With DFT (r2SCAN), we obtain for orthorhombic CaLaCu<sub>4</sub> (011) (Immm) a surface energy γ of 0.9 J/m2.
Calculations on trigonal ScMg<sub>2</sub>Au<sub>3</sub> (11-20) (P-3m1) with DFT (r2SCAN) yield a surface energy γ of 1.1 J/m2.
With DFT (r2SCAN), we obtain for rhombohedral LuMg<sub>2</sub>SbO<sub>6</sub> (11-26) (R3) a surface energy γ of 1.7 J/m2.
Calculations on tetragonal Sc<sub>2</sub>Ir<sub>5</sub>AlB<sub>2</sub> (210) (P4/mbm) with DFT (r2SCAN) yield a surface energy γ of 2.7 J/m2.
Calculations on rhombohedral Sn<sub>2</sub>NbAsP<sub>6</sub>O<sub>24</sub> (10-14) (R3) with DFT (r2SCAN) (remark: may be polar) yield a surface energy γ of 1.3 J/m2.
Calculations on orthorhombic Sr<sub>2</sub>SnSe<sub>4</sub> (010) (Ama2) with r2SCAN+rVV10 yield a surface energy γ of 0.5 J/m2.
With r2SCAN+rVV10, we obtain for triclinic ordered GaTe<sub>0.5</sub>S<sub>2.5</sub> (01-2) (P1) a surface energy γ of 0.4 J/m2.
Calculations on the (10-10) surface of Hf5NiSn3 (P63/mcm) (no spin) with DFT (r2SCAN) yield a surface energy γ of 1.4 J/m2.
With DFT (r2SCAN), we obtain for the (10-12) surface of ZnSc4N3 (P63/mmc) a surface energy γ of 1.6 J/m2.
Calculations on rhombohedral Ca<sub>3</sub>Pd<sub>2</sub> (0001) (R-3) with r2SCAN+rVV10 yield a surface energy γ of 0.8 J/m2.
With DFT (r2SCAN), we obtain for orthorhombic CaIn<sub>2</sub>O<sub>4</sub> (101) (Pnma) a surface energy γ of 1.4 J/m2.
Calculations on the (10-10) surface of Ru2B3 (P63/mmc) with DFT-LDA yield a surface energy γ of 3.0 J/m2.